Simulation summary

Task: estimate the HSE06 result for the oxygen vacancy after NH addition in the near-interface region of an all-amorphous SiO₂-on-InGaZnO₄ stack (model #2) (within non-crystalline InGaZnO₄, 0.5 Å from interface no. 1) (remark: one site in one model; includes a wider rearrangement of the stack; not checked against measurements).
Answer: binding energy of NH at the defect relative to a free NH radical (positive if bound), same charge +1 before and after 4.24 eV and binding energy of NH at the defect relative to a free NH radical (positive if bound), same charge 0 before and after 5.57 eV

Q: What does r2SCAN give for an O vacancy with added NH near the interface of amorphous Al2O3 on amorphous InGaZnO4 (5.1 Å into the amorphous Al2O3 from interface 1) (remark: one site in one model; a nearby site is lower; a lower state of another sort isn't counted; a lower structure may be missing; not checked against measurements)?
A: The binding energy of NH at the defect relative to a free NH radical (positive if bound), same charge +2 before and after is 2.20 eV, the energy released on binding a free NH radical with the Fermi level at the top of the amorphous InGaZnO₄ valence band is 2.20 eV, the energy released on attaching a gas-phase NH radical with E_F midway between the VBM and CBM of amorphous InGaZnO₄ is 3.41 eV and the NH binding energy in the n-type limit (ε_F at the CBM of amorphous InGaZnO₄, isolated-radical reference, positive means bound) is 4.92 eV.

Q: What does HISS give for an O vacancy with added NH near the a-HfO₂/a-In₂O₃ interface (within non-crystalline HfO₂, 5.4 Å from interface no. 1) (remark: one site in one model; a nearby site is lower; a lower state of another sort isn't counted; a lower structure may be missing; the passivant doesn't stay bonded at the defect; includes a wider rearrangement of the stack; not checked against measurements)?
A: The binding energy of NH at the defect relative to a free NH radical (positive if bound), same charge +2 before and after is 2.97 eV, the energy released on binding a free NH radical with the Fermi level at the top of the amorphous In₂O₃ valence band is 6.70 eV and the energy released on attaching a gas-phase NH radical with E_F midway between the VBM and CBM of amorphous In₂O₃ is 3.74 eV.